First-principles data

rutile SnO₂(110) bearing 4.7 on-top (terminal) OH and 4.7 bridging OH per square nanometre, reaction O-H* + Ru(EtCp)2 → O-Ru(EtCp)* + EtCpH (Ru(EtCp)2 = bis(ethylcyclopentadienyl)ruthenium) at a full inhibitor layer of (dimethylamino)trimethylsilane (bound by SiMe3(NMe2) + H* → SiC3H9* + C2H7N; 2.3 per nm²), less one molecule per cell,, 1.29 nm² slab cell, gas phase at 10 Pa by transition-state theory on HSE06-D3(BJ)//r2SCAN+rVV10 (remark: not checked against measurements; from a constrained structure, not a true saddle; sensitive to the slab's thickness; the product can fall back, so it assumes a further step that takes 1 s; with estimated vibrations) => log₁₀ of the net reaction rate per surface site (s⁻¹) at 150 °C, side reactions ignored -21.4, log₁₀ of the net reaction rate per surface site (s⁻¹) at 250 °C, side reactions ignored -16.8, log₁₀ of the net reaction rate per surface site (s⁻¹) at 350 °C, side reactions ignored -13.6
clean TiN(100), reaction Ru(cymene)(chd) → Ru(chd)* + cymene* (Ru(cymene)(chd) = (1,3-cyclohexadiene)(p-cymene)ruthenium) at a full inhibitor layer of butanethiol (bound by BuSH → C4H9S* + ½ H2; 5.6 per nm²), 1.78 nm² slab cell, gas phase at 10 Pa by transition-state theory on optB88-vdW//r2SCAN+rVV10 (remark: not checked against measurements; a structure isn't fully relaxed; a surface atom is drawn up, over an unknown barrier; from a constrained structure, not a true saddle; its electronic state is in doubt; the reference layer relaxed to a lower form; the top may be a constrained point on the way into the layer; with estimated vibrations) => log k (base 10, k in s⁻¹) for the surface reaction from the adsorbed state at 250 °C -70.2
clean Ru(101̄0) surface, reaction Hf(NMe2)4 → C8H23HfN4* + H* (by C-H scission; Hf(NMe2)4 = tetrakis(dimethylamido)hafnium) at a full inhibitor layer of (dimethylamino)trimethylsilane (bound by SiMe3(NMe2) → SiC5H14N* + ½ H2; 2.2 per nm²), 0.92 nm² of surface per supercell by r2SCAN+rVV10 (remark: not checked against measurements; its electronic state is in doubt; r2SCAN+rVV10's magnetism here may be an artefact) => transition-state level, with the zero of energy at the separated reactants -0.32 eV, ΔE_TS = E_TS(with inhibitor) − E_TS(without inhibitor), best site on each surface 4.03 eV
amorphous HfO₂ surface with an OH density of 6.7 nm⁻², reaction MoO2Cl2 → MoO2Cl* + Cl* at a full inhibitor layer of acetylacetone (enol) (bound by Hacac + OH* → C5H7O2* + H2O; 3.3 per nm²), less one molecule per cell,, 1.19 nm² slab cell, gas phase at 10 Pa by transition-state theory on r2SCAN+rVV10 (remark: not checked against measurements; from a constrained structure, not a true saddle; one patch of a glass that a learned potential made; the inhibitors move aside, over an unknown barrier; the product can fall back, so it assumes a further step that takes 1 s; the top may be a constrained point on the way into the layer; the top of the way in, as none of the reaction's own was located; with estimated vibrations) => log₁₀ of the net reaction rate per surface site (s⁻¹) at 250 °C, side reactions ignored -1.5
bare Mo(110), reaction MoF6 → MoF4* + F* + F* at a full inhibitor layer of bis(dimethylamino)dimethylsilane (bound by SiMe2(NMe2)2 → SiC6H17N2* + ½ H2; 2.0 per nm²), less one molecule per cell,, 1.54 nm² cell, gas at 10 Pa by transition-state theory on rev-vdW-DF2//r2SCAN+rVV10 (remark: not checked against measurements; an upper limit; with estimated vibrations) => log₁₀ of the net reaction rate per surface site (s⁻¹) at 250 °C, side reactions ignored 4.2, log₁₀ of the net reaction rate per surface site (s⁻¹) at 400 °C, side reactions ignored 4.1, log₁₀ of the net reaction rate per surface site (s⁻¹) at 550 °C, side reactions ignored 4.1
H-terminated Si(100)-(2×1), one H per surface dimer atom, reaction Si-H* + Ru(acac)2(CO)2 → Si-Ru(acac)(CO)2* + Hacac (Ru(acac)2(CO)2 = bis(acetylacetonato)dicarbonylruthenium), 2.36 nm² of surface per supercell by rev-vdW-DF2//r2SCAN+rVV10 (remark: r2SCAN+rVV10 missed its lab check on barriers; the saddle may be that of another motion) => E_TS − E_IS, with the adsorbed state as initial state (IS) 1.48 eV, transition-state level, with the zero of energy at the separated reactants 0.94 eV
clean Co(0001) surface, H2 adsorbed on a full inhibitor layer of acetylacetone (enol) (bound by Hacac → C5H7O2* + ½ H2; 2.7 per nm²), 1.47 nm² of surface per supercell by r2SCAN+rVV10 => dipole moment change per cell upon adsorption (positive end outward = positive) -0.01 e Å, ΔΦ_ads 0.01 eV, adsorption-energy ZPE correction 0.06 eV, harmonic adsorption entropy at 250 °C and 1 bar -80 J/(mol K)
amorphous SiO2 with 4.1 OH per nm², reaction O-H* + NiCp2 → O-Ni(C5H5)* + CpH (NiCp2 = bis(cyclopentadienyl)nickel) at a full inhibitor layer of (dimethylamino)trimethylsilane (bound by SiMe3(NMe2) + H* → SiC3H9* + C2H7N; 2.8 per nm²), less one molecule per cell,, 1.45 nm² cell by r2SCAN+rVV10 (remark: one patch of a glass that a learned potential made; the slab has a lower form) => d(H–C) of the reacting pair at the TS 1.31 angstrom, d(Ni–O) of the reacting pair at the TS 2.03 angstrom, d(O–H) of the reacting pair at the TS 1.35 angstrom, TS Ni–C distance (reacting, shortest of 5) 2.24 angstrom, longest of the 5 reacting Ni–C distances at the transition state 3.09 angstrom
amorphous Al₂O₃ surface with an OH density of 7.2 nm⁻², reaction O-H* + SiPh(OMe)3 → O-SiPh(OMe)2* + MeOH (SiPh(OMe)3 = trimethoxy(phenyl)silane), 2.22 nm² slab cell, gas phase at 10 Pa by transition-state theory on ωB97M-V//r2SCAN+rVV10 (remark: r2SCAN+rVV10 missed its lab check on sticking probabilities; a higher saddle may lie on the way; an unconfirmed saddle; from a constrained structure, not a true saddle; one patch of a glass that a learned potential made; the saddle may be that of another motion; the slab has a lower form) => log₁₀ of the net reaction rate per surface site (s⁻¹) at 150 °C, side reactions ignored -1.9, log₁₀ of the net reaction rate per surface site (s⁻¹) at 250 °C, side reactions ignored 0.0, log₁₀ of the net reaction rate per surface site (s⁻¹) at 350 °C, side reactions ignored -0.8, log₁₀ of the net reaction rate per surface site (s⁻¹) at 450 °C, side reactions ignored -1.3
clean Pt(111) surface, reaction C5H7O2* + H2O → Hacac + OH* at a full inhibitor layer of acetylacetone (enol) (bound by Hacac → C5H7O2* + ½ H2; 2.4 per nm²), 1.67 nm² slab cell, gas phase at 10 Pa by transition-state theory on optB88-vdW//r2SCAN+rVV10 (remark: r2SCAN+rVV10 missed its lab check on layers' densities and losses; a higher saddle may lie on the way) => Arrhenius activation energy of the surface reaction starting from the adsorbed state at 250 °C 1.30 eV, log k (base 10, k in s⁻¹) for the surface reaction from the adsorbed state at 250 °C -0.3, log10 of the reaction probability per impingement at T = 250 °C -13.0
clean Cu(111) surface, reaction [C8H18O3P]* + Ru(tmm)(CO)3 → [C8H18O3P]Ru(tmm)(CO)2* + CO (Ru(tmm)(CO)3 = tricarbonyl(trimethylenemethane)ruthenium) at a full inhibitor layer of octylphosphonic acid (bound by OctPO3H2 → PC8H18O3* + ½ H2; 5.4 per nm²), less one molecule per cell,, 1.48 nm² slab cell, gas phase at 10 Pa by transition-state theory on r2SCAN+rVV10 (remark: not checked against measurements; from a constrained structure, not a true saddle; its electronic state is in doubt; the reference layer relaxed to a lower form; with estimated vibrations) => Arrhenius activation energy of the surface reaction starting from the adsorbed state at 250 °C 3.75 eV, base-10 logarithm of the Arrhenius A factor for reaction from the adsorbed precursor state in s⁻¹ at 250 °C 12.6, log k (base 10, k in s⁻¹) for the surface reaction from the adsorbed state at 250 °C -23.5, log10 of the reaction probability per impingement at T = 250 °C -38.6
amorphous WO3 with 4.1 OH per nm² (a model of tungsten's native oxide), carrying the product of O-H* + Ru(dmbd)(CO)3 → O-Ru(CO)3(dmbd·H)*, reaction Ru(CO)3(dmbd·H)* + H2 → RuH(CO)3* + dmbd·H2, 1.46 nm² of surface per supercell by optB88-vdW//r2SCAN+rVV10 (remark: not checked against measurements; one patch of a glass that a learned potential made; the gaseous product is hardly bound there) => reaction energy before product desorption, relative to the separated reactants 0.37 eV
wurtzite CoO(0001) with 5.7 bridging OH per nm² (a model of native cobalt oxide), bis(ethylcyclopentadienyl)ruthenium adsorbed on a full inhibitor layer of butylphosphonic acid (bound by BuPO3H2 → PC4H10O3* + H*; 2.8 per nm²), less one molecule per cell,, 1.40 nm² of surface per supercell by HSE06-D3(BJ)//r2SCAN+rVV10 (remark: not checked against measurements) => molecular adsorption energy, E(surface + molecule) − E(surface) − E(molecule) -1.13 eV
amorphous Ta₂O₅ surface with an OH density of 4.7 nm⁻², reaction O-H* + SiMe3(NMe2) → O-SiMe3* + HNMe2 (SiMe3(NMe2) = (dimethylamino)trimethylsilane), 1.27 nm² slab cell, gas phase at 10 Pa by transition-state theory on r2SCAN+rVV10 (remark: not checked against measurements; one patch of a glass that a learned potential made; the slab has a lower form) => activation energy from the local Arrhenius slope for gaseous product desorption at 250 °C 0.38 eV, log10 of the pre-exponential of the product desorption step in s⁻¹ at 250 °C 16.0
clean NiAl(110), reaction Ru(EtCp)2 → C14H17Ru* + H* (by C-H scission; Ru(EtCp)2 = bis(ethylcyclopentadienyl)ruthenium) at a full inhibitor layer of aniline (bound by aniline → C6H6N* + ½ H2; 4.3 per nm²), less one molecule per cell,, 0.92 nm² of surface per supercell by r2SCAN+rVV10 (remark: not checked against measurements; crowded by its periodic images) => E_TS − E_IS, with the adsorbed state as initial state (IS) 2.01 eV
4H-SiC(0001) surface with each outermost Si atom capped by a single H, reaction Si-H* + HfCp(NMe2)3 → Si-NMe2* + HfH(C5H5)(NMe2)2 (HfCp(NMe2)3 = (cyclopentadienyl)tris(dimethylamido)hafnium), 0.98 nm² of surface per supercell by rev-vdW-DF2//r2SCAN+rVV10 (remark: not checked against measurements; on the hexagonally stacked one of this polytype's two terraces) => reaction energy before product desorption, relative to the separated reactants 0.15 eV, overall reaction energy, separated reactants to separated products 0.76 eV, energy required to desorb the gaseous product 0.61 eV
Si₀.₅Ge₀.₅(100)-(2×1):H (1 H per dimer atom), reaction Si3H8 → SiH(SiH3)2* + H* (opening one of the surface's Si-Ge bonds), 1.22 nm² of surface per supercell by r2SCAN+rVV10 (remark: this method missed its lab check on barriers; one random arrangement of the alloy) => E_TS − E_IS, with the adsorbed state as initial state (IS) 2.06 eV, transition-state level, with the zero of energy at the separated reactants 1.61 eV
a-MoO₃ with 4.1 OH/nm² (Mo native oxide model), reaction Hf(MeCp)2Me2 → HfC13H17* + CH3* (Hf(MeCp)2Me2 = dimethylbis(methylcyclopentadienyl)hafnium), 1.46 nm² of surface per supercell by r2SCAN+rVV10 (remark: not checked against measurements; its electronic state is in doubt; one patch of a glass that a learned potential made; the path was followed in a higher electronic state; the product isn't quite the equation's) => reaction energy before product desorption, relative to the separated reactants -2.44 eV
clean W(110) surface, reaction Hf(MeCp)2Me2 → Hf(MeCp)Me2* + MeCp* (Hf(MeCp)2Me2 = dimethylbis(methylcyclopentadienyl)hafnium) at a full inhibitor layer of aniline (bound by aniline → C6H6N* + ½ H2; 2.7 per nm²), 1.48 nm² slab cell, gas phase at 10 Pa by transition-state theory on rev-vdW-DF2//r2SCAN+rVV10 (remark: not checked against measurements; from a constrained structure, not a true saddle; the final products' energy is unknown; the inhibitors move aside, over an unknown barrier; with estimated vibrations) => log₁₀ of the net reaction rate per surface site (s⁻¹) at 150 °C, side reactions ignored -61.5, log₁₀ of the net reaction rate per surface site (s⁻¹) at 250 °C, side reactions ignored -50.4, log₁₀ of the net reaction rate per surface site (s⁻¹) at 350 °C, side reactions ignored -42.8
bare NiSi(010), in the setting Pnma, whose b is the shortest axis, reaction Mo(CO)6 → Mo(CO)5* + CO*, 1.13 nm² cell by rev-vdW-DF2//r2SCAN+rVV10 (remark: r2SCAN+rVV10 missed its lab check on barriers; a lower path may exist; the slab has a lower form) => E_TS − E_IS, with the adsorbed state as initial state (IS) 0.98 eV, transition-state level, with the zero of energy at the separated reactants -0.10 eV
non-crystalline RuO₂ skin on Ru(0001) carrying 3.8 OH groups per nm² (native oxide of ruthenium, modelled), reaction O-H* + Ru(tmm)(CO)3 → O-Ru(CO)3(tmm·H)* (Ru(tmm)(CO)3 = tricarbonyl(trimethylenemethane)ruthenium) at a full inhibitor layer of acetylacetone (enol) (bound by Hacac + OH* → C5H7O2* + H2O; 2.5 per nm²), less one molecule per cell,, 1.57 nm² of surface per supercell by rev-vdW-DF2//r2SCAN+rVV10 (remark: not checked against measurements; its electronic state is in doubt; one patch of a glass that a learned potential made) => reaction energy before product desorption, relative to the separated reactants -0.42 eV
amorphous TiO2 with 4.1 OH per nm², carrying the product of O-H* + MoO2Br2 → O-MoO2Br* + HBr, reaction MoO2Br* + H2 → MoHO2* + HBr, 1.46 nm² cell, gas at 10 Pa by transition-state theory on rev-vdW-DF2//r2SCAN+rVV10 (remark: not checked against measurements; one patch of a glass that a learned potential made; the precursor's own reaction is doubtful) => log₁₀ of the net reaction rate per surface site (s⁻¹) at 150 °C, side reactions ignored -11.7, log₁₀ of the net reaction rate per surface site (s⁻¹) at 250 °C, side reactions ignored -9.0, log₁₀ of the net reaction rate per surface site (s⁻¹) at 350 °C, side reactions ignored -7.2, log₁₀ of the net reaction rate per surface site (s⁻¹) at 450 °C, side reactions ignored -5.9
Cu2O(100) with 5.6 bridging OH per nm² (a model of copper's native oxide), carrying the product of Mo(C6H6)2 → C12H11Mo* + H* (by C-H scission), H2 adsorbed, 1.43 nm² of surface per supercell by r2SCAN+rVV10 (remark: the precursor's own reaction is doubtful) => nearest-neighbor distance from the molecule's H to surface O 2.46 angstrom, Bader charge of the adsorbate -0.01 e
bare cubic TaN(100), distorted, reaction [C4H9O3P]H* + MoCl5 → [C4H9O3P]MoCl4* + HCl at a full inhibitor layer of butylphosphonic acid (bound by BuPO3H2 → PC4H10O3* + ½ H2; 5.2 per nm²), less one molecule per cell,, 1.54 nm² cell by r2SCAN+rVV10 (remark: not checked against measurements; a structure isn't fully relaxed; from a constrained structure, not a true saddle; the ideal slab's distortion is peculiar to this cell; the reference layer relaxed to a lower form; the true top may be higher) => transition-state level, with the zero of energy at the separated reactants -0.09 eV
amorphous Si3N4 with 4.3 NH2 and 4.3 NH per nm², reaction N-H* + Ru(EtCp)2 → N-Ru(EtCp)* + EtCpH (Ru(EtCp)2 = bis(ethylcyclopentadienyl)ruthenium) at a full inhibitor layer of octylphosphonic acid (bound by OctPO3H2 + NH2* → PC8H18O3* + NH3; 4.3 per nm²), 1.16 nm² cell, gas at 10 Pa by transition-state theory on HSE06-D3(BJ)//r2SCAN+rVV10 (remark: not checked against measurements; from a constrained structure, not a true saddle; its edge-sharing tetrahedra may be unusually reactive; one patch of a glass that a learned potential made; other bonds change too; the final products' energy is unknown; the slab has a lower form; with estimated vibrations) => log₁₀ of the net reaction rate per surface site (s⁻¹) at 150 °C, side reactions ignored -96.4, log₁₀ of the net reaction rate per surface site (s⁻¹) at 250 °C, side reactions ignored -78.2, log₁₀ of the net reaction rate per surface site (s⁻¹) at 350 °C, side reactions ignored -65.9
AlN(0001), with NH2 on three in four of the top Al atoms and NH3 on the rest, carrying the product of Mo(MeCp)(CO)2(NO) → Mo(MeCp)(CO)(NO)* + CO, reaction Mo(MeCp)(CO)(NO)* + H2 → MoH(CO)(NO)* + MeCpH, 1.00 nm² cell by HSE06-D3(BJ)//r2SCAN+rVV10 (remark: not checked against measurements; the adsorbed and transition states count from slightly different forms of the surface; the polar slab has an unscreened field; the reference surface relaxed to a lower form) => E_TS − E_IS, with the adsorbed state as initial state (IS) 1.46 eV